Simulation summary

PBEsol+D3(BJ) predicts that a (100)-oriented In2PBr surface (#31) (film 6.2 angstroms in thickness) has a γ_surf of 0.64 J m⁻². PBEsol gives a (010)-oriented cotunnite-type PbF2 surface (film 5.8 angstroms in thickness) a γ_surf of 0.34 J m⁻². PBE gives the (110) surface of chalcopyrite CuInS2 (I-42d) (9.9 Å film) a γ_surf of 0.39 J m⁻². LDA predicts that a (010)-oriented VW surface (#65) (film 6.6 angstroms in thickness) (remark: doubtful: it includes the strain energy of another functional's geometry) has a γ_surf of 3.37 J m⁻². PBE gives a (110)-oriented InN surface (#216) (film 10.6 angstroms in thickness) (remark: doubtful: it includes the strain energy of another functional's geometry) a γ_surf of 1.32 J m⁻². WC predicts that the (110) surface of MgLuLi2 (Fm-3m) (10.0 Å film) (remark: doubtful: it includes the strain energy of another functional's geometry) has a γ_surf of 0.84 J m⁻². PBEsol gives a (100)-oriented MnP-type CrP surface (film 7.9 angstroms in thickness) (remark: doubtful) a γ_surf of 2.89 J m⁻². PBEsol gives a (001)-oriented AgReO4 surface (#88) (film 5.7 angstroms in thickness) a γ_surf of 0.20 J m⁻². r2SCAN+rVV10 predicts that a (11-20)-oriented TaSnS2 surface (#194) (film 8.2 angstroms in thickness) (remark: doubtful: it includes the strain energy of another functional's geometry) has a γ_surf of 1.34 J m⁻². PET-OMAD-S (machine-learned potential) gives a (010)-oriented PtGe2 surface (#58) (film 15.5 angstroms in thickness) a γ_surf of 1.23 J m⁻². PET-OMat-S (machine-learned potential) gives the (10-10) surface of Mg2PtSi (P63/mmc) (11.1 Å film) a γ_surf of 1.35 J m⁻². PW91 predicts that a (110)-oriented chalcopyrite MgSiN2 surface (film 9.8 angstroms in thickness) (remark: doubtful: it includes the strain energy of another functional's geometry) has a γ_surf of 2.02 J m⁻². PET-OMAD-S (machine-learned potential) gives the (11-20) surface of NaBeAs (P63/mmc) (3.8 Å film) a γ_surf of 0.82 J m⁻². revPBE predicts that a (11-20)-oriented ordered SnSi1.5Ge0.5C2 surface (#156) (film 6.9 angstroms in thickness) (remark: doubtful: it includes the strain energy of another functional's geometry) has a γ_surf of 1.05 J m⁻². r2SCAN+SOC gives a (10-10)-oriented ordered Hg0.5Zn0.5S surface (#186) (film 6.8 angstroms in thickness) (remark: doubtful: it includes the strain energy of another functional's geometry) a γ_surf of 0.34 J m⁻². PBE gives the (001) surface of GeSb (Fm-3m) (5.7 Å film) (remark: doubtful: it includes the strain energy of another functional's geometry) a γ_surf of 0.09 J m⁻².